DFT results

Cl-covered Ru(101̄0) (1.1 Cl atoms per nm² on the terrace), etch step *RuOCl2 + *Cl → RuOCl3(g) (the Ru is an adatom, and takes Cl from the terrace), surface area of 0.92 nm² per cell | RPBE//r2SCAN+rVV10 (remark: not checked against measurements; its electronic state is in doubt; r2SCAN+rVV10's magnetism here may be an artefact; the open-shell product is less sure) | overall barrier including desorption (largest rise from any state to a later one): 5.79 eV
first transition state in the aqueous cleavage of the Ge-O bond of Ge(GeH3)(OH)2-OGeH3 (a cluster model of germanium's native oxide) by H3PO4, 3 further explicit waters, etchant at 1 mol/L, associative path; at this point: Ge-O forms and H transfer | B3LYP-D4/C-PCM | length of the Ge–O bond to the leaving group: 1.844 Å | magnitude of the imaginary frequency ν‡: 560 cm^-1 | r(Ge–O, forming): 3.017 Å | attack angle relative to the bond to the leaving group: 164 degrees
β-Si3N4 (P63/m), Hf on Si's site next to a vacancy of N, on the N site with 3 Si neighbours at a mean 1.74 Å, net spin 0 μB at charge -1 and 1 μB at charge -2, in a metastable form at charge -1 | DD-r2SCAN (remark: such barriers missed their lab check, and real ones can be far lower) | classical electron trapping barrier from configuration-coordinate potential energy curves, defect charge -1 before capture: 0.52 eV | Marcus barrier height for electron trapping at the defect with charge -1: 0.47 eV
AlH2(iPr-amd) adsorbed on Al/Ni-terminated NiAl(110), iPr-amd: N,N'-diisopropylacetamidinate | rev-vdW-DF2 (remark: this method missed its lab check on binding energies) | harmonic ΔG_ads at 400 °C, 10 Pa: -0.33 eV